DFT results

* AsO (arsenic monoxide) [No. 2]: rVV10 DOS within ~0.4 eV of EF 0.138 states/eV per atom, polycrystalline shear modulus in the Voigt-Reuss-Hill approximation 21.03 GPa, Hill Young's modulus EH 53.78 GPa, isotropic Poisson ratio (VRH) 0.279
* In4AlPAs4 [No. 119], (100) surface, 6.3 Å slab: LDA valence band maximum below the vacuum level 5.22 eV
* MgPt3 [Cmmm], Li substituting for Mg, 1 in 8: PBEsol substitution energy E_sub 0.43 eV
* hafnium zirconium selenide HfZr4Se10 [No. 12]: HSE06+D3 a-axis length 14.22 angstrom, lattice parameter b 3.770 angstrom, lattice constant c 14.48 angstrom, ρ_calc 5.705 g/cm3, avg. NN distance rNN 2.675 angstrom, cell angle beta (conventional cell) 91.50 degrees
* Cd3SbBr3 [No. 221]: SevenNet-0 (machine-learned potential) isotropic Poisson ratio (VRH) 0.334, polycrystalline longitudinal sound velocity 3.405 km s⁻¹, transverse elastic wave velocity in the polycrystal 1.701 km s⁻¹, ΘD (elastic) 183.4 K
* Zr8N2O [No. 12], neutral zirconium vacancy defect (VZr) (3-fold site), 33-atom cell, chemical potentials of the pure elements: BEEF-vdW (remark: doubtful: it includes the strain energy of another functional's geometry) formation energy 4.06 eV
* YSc4 intermetallic [No. 12], neutral scandium vacancy defect (VSc), Y-rich limit, 30-atom supercell: HSE06 (remark: doubtful: it includes the strain energy of another functional's geometry) formation energy 1.47 eV
* magnesium nickel silicide MgNiSi [No. 62], (010) surface, 4.0 Å slab: PBEsol work function φ 3.86 eV
* scandium indium telluride ScInTe3 [No. 36], freestanding sheet, 2 ML: LDA electron affinity (EA) 4.92 eV
* In2Ga6P7As [No. 160], cadmium-on-gallium substitution (CdGa) (site 6 of 6), substitution level 1/18: MACE-MPA-0 (machine-learned potential) substitution energy E_sub 0.57 eV
* Ba2ScO4 [I4/mmm], (001) surface, 6.6 Å film: OFR2 DOS within ~0.2 eV of EF 1.300 states/eV per atom
* Ca2Ag intermetallic [No. 139]: OFR2 (remark: doubtful: it includes the strain energy of another functional's geometry) enthalpy of formation -0.17 eV/atom